Computed values

When diffusion of interstitial Ru in tetragonal rutile SnO2 (path: the lowest for long-range travel, charge +2) is calculated with r²SCAN (remark: a change of spin could lower the barrier; a rival form or path lies close; the supercell may bias an open shell's anisotropy; not checked against measurements), the slope of migration energy vs. tensile biaxial strain in the (001) plane is 153 meV/% and the strain coefficient of the migration energy under uniaxial tension along [100] is 31 meV/%. We ran GGA-PBEsol on diffusion of interstitial Ta in zircon-type ZrSiO4 (path: the lowest for long-range travel along one line, charge +2) (remark: the supercell may bias an open shell's anisotropy; not checked against measurements) and found that its slope of migration energy vs. tensile biaxial strain in the (001) plane is -110 meV/%, its min. dE_m/dε over orientations (uniaxial stress ∥ [100], tensile ε > 0) is -57 meV/% and its maximum strain derivative of the migration barrier over orientations, uniaxial stress along [100] (tensile strain positive) is -47 meV/%. When diffusion of interstitial Mn in monoclinic ZrO2 [P21/c] (path: the lowest for long-range travel along one line, charge +2) is calculated with HSE (remark: a change of spin could lower the barrier; a rival form or path lies close; the supercell may bias an open shell's anisotropy; not checked against measurements), the slope of migration energy vs. tensile biaxial strain in the (001) plane is -57 meV/% and the strain coefficient of the migration energy under uniaxial tension along [100] is 6 meV/%. We ran HSE on diffusion of interstitial Cr in c-In2O3 (path: the lowest for long-range travel, charge +3) (remark: depends on the cell's size; a rival form or path lies close; the supercell may bias an open shell's anisotropy; not checked against measurements) and found that its dE_m/dε for in-plane biaxial strain, (001) plane (ε > 0 in tension, min. over orientations) is -263 meV/%, its highest slope of migration energy vs. tensile biaxial strain in the (001) plane among hop orientations is 93 meV/%, its min. dE_m/dε over orientations (uniaxial stress ∥ [110], tensile ε > 0) is -136 meV/% and its maximum strain derivative of the migration barrier over orientations, uniaxial stress along [110] (tensile strain positive) is 153 meV/%. When diffusion of interstitial Ni in HfSiO4 [I41/amd] (path: the lowest for long-range travel along one line, charge +2) is calculated with GGA-PBEsol (remark: the supercell may bias an open shell's anisotropy; not checked against measurements), the slope of migration energy vs. tensile biaxial strain in the (001) plane is -78 meV/% and the strain coefficient of the migration energy under uniaxial tension along [100] is -37 meV/%.